Crystal  Symmetry  Functional  Electron effective mass m* [m0]
KAuS2  P4/mbm  r2SCAN+rVV10  0.71
AgMn(SeO4)2  P-1  r2SCAN  13.00
K3HgMn2Cl9  P-3m1  r2SCAN+U+rVV10  0.39
CuIn3Sb2Te2  P-4m2  r2SCAN+rVV10  0.03
TlCdScF6  Imma  r2SCAN  1.50
K2F3  Imma  r2SCAN  7.50
KSb2(PO4)(SO4)2  P-1  r2SCAN  1.70
Mg6ZnCoO8  P4/mmm  r2SCAN+U  45.00
KAuPuS3  Cmcm  r2SCAN+rVV10  5.50
Rb3TaPo2S2  Fmm2  r2SCAN+rVV10  1.10
RbCuPuTe3  Cmcm  r2SCAN+rVV10  6.80
TlAtCl4  Fddd  r2SCAN+rVV10  0.94
C14H15N3O4  P-1  r2SCAN+rVV10  2.10
KLiHgS2  I-4m2  r2SCAN  0.25
SrPb2Br6  R-3m  r2SCAN+rVV10  0.53
Cu2CoGeSe4  I-42m  r2SCAN  1.70